Computed values

intermetallic LiAuIn$_{2}$ [Fm-3m, No. 225] by r2SCAN+rVV10 → E$_{f}$ -0.30 eV atom⁻¹